rev-vdW-DF2//r2SCAN+rVV10 gives Mo(CO)6 adsorbed on a full inhibitor layer of acetic acid (bound by AcOH → C2H3O2* + ½ H2; 5.6 per nm²) on clean TiN(100) surface (slab cell with a surface area of 1.78 nm²) (remark: not checked against measurements) an energy of molecular adsorption, with negative values meaning bound of -0.37 eV. rev-vdW-DF2//r2SCAN+rVV10 predicts that the reaction O-H* + Ru(tmm)(CO)3 → O-Ru(CO)3(tmm·H)* (Ru(tmm)(CO)3 = tricarbonyl(trimethylenemethane)ruthenium) at a full inhibitor layer of 1,3-diisopropylimidazol-2-ylidene (bound by IiPr + H* → C9H17N2*; 0.7 per nm²) on amorphous SiO2 with 4.1 OH per 100 Å² of surface (slab cell with a surface area of 1.45 nm²) (remark: not checked against measurements; one patch of a glass that a learned potential made; the slab has a lower form) has an energy of the transition state with respect to the separated reactants of 0.45 eV, an E_a from the adsorbed state of 1.05 eV, an inhibitor-induced shift in transition-state energy (inhibited minus uninhibited surface, each at its best site) of 0.22 eV and a ΔE, separated reactants → adsorbed products of -0.65 eV. optB88-vdW//r2SCAN+rVV10 predicts that tetrakis(dimethylamido)hafnium adsorbed on aminated (001) surface of monoclinic HfO2 with bridging NH2 and OH densities of 3.8 and 3.8 nm⁻², respectively (slab cell with a surface area of 1.06 nm²) (remark: not checked against measurements; crowded by its periodic images; the slab has a lower form) has an energy of molecular adsorption, with negative values meaning bound of -1.37 eV. r2SCAN+rVV10 predicts that MoCl5 adsorbed on a full inhibitor layer of butanoic acid (bound by nPrCOOH → C4H7O* + O* + ½ H2; 4.0 per nm²), less one molecule per cell, on bare W(110) (1.48 nm² cell) has a nearest-neighbor distance from the molecule's Mo to surface W of 2.92 Å. transition-state theory on optB88-vdW//r2SCAN+rVV10 gives the reaction [C4H9S]* + Cu(hfac)2 → hfac* + [C4H9S]Cu(hfac) (Cu(hfac)2 = bis(hexafluoroacetylacetonato)copper) at a full inhibitor layer of butanethiol (bound by BuSH → C4H9S* + ½ H2; 6.1 per nm²), less one molecule per cell, on bare Cu(111) (1.48 nm² cell, gas at 10 Pa) (remark: not checked against measurements; a surface atom is drawn up, over an unknown barrier; from a constrained structure, not a true saddle; with estimated vibrations) a log10 of the reactive sticking probability at 250 °C of -10.0. RPBE//r2SCAN+rVV10 gives a full inhibitor layer of butanethiol (bound by BuSH → C4H9S* + ½ H2) on Ru(10-10) (clean surface) (surface cell area 0.92 nm², 6.5 molecules nm⁻²) (remark: r2SCAN+rVV10 missed its lab check on layers' densities and losses; its electronic state is in doubt) an average reaction energy per molecule of -0.39 eV. RPBE//r2SCAN+rVV10 predicts that the reaction C2H5* + H2 → C2H6 + H* at a full inhibitor layer of iodoethane (bound by EtI → C2H5* + I*; 2.6 per nm²) on bare Mo(110) (1.54 nm² cell) (remark: r2SCAN+rVV10 missed its lab check on layers' densities and losses; a lower path may exist; the saddle may be that of another motion) has an E_a from the adsorbed state of 0.74 eV, an energy of the transition state with respect to the separated reactants of 0.76 eV and a largest barrier from any local minimum along the path of 1.26 eV. optB88-vdW//r2SCAN+rVV10 predicts that the reaction MoO2Cl2 → MoO2Cl* + Cl* at a full inhibitor layer of butanethiol (bound by BuSH → C4H9S* + ½ H2; 6.5 per nm²) on clean NiAl(110) surface (slab cell with a surface area of 0.92 nm²) (remark: not checked against measurements; a product has no bond to the surface, and might desorb; includes a rearrangement of the surface; the inhibitors move aside, over an unknown barrier) has a ΔE, separated reactants → adsorbed products of -1.02 eV.